Crystal & Space group & Case & Functional & Remark & γ_surf [J m⁻²] \\
\hline
tetragonal BaY4In5(110) surface & P4/mmm & film thickness 10.7 Å & PET-MAD-S 1.6 (machine-learned potential) & - & 0.8 \\
tetragonal SrRuIrSi2(100) surface & I-4m2 & film thickness 12.5 Å & MACE-MPA-0 (machine-learned potential) & - & 1.6 \\
tetragonal BaPtPdIn2(100) surface & P4/nmm & film thickness 9.5 Å & PET-MAD-S 1.6 (machine-learned potential) & doubtful: the cells may differ in a second way, such as a distortion that only some of them made, so their differences needn't come from the stated change & 0.8 \\
KHO & P21/c & (010) surface, 7.9 Å film & r2SCAN+rVV10 & - & 0.5 \\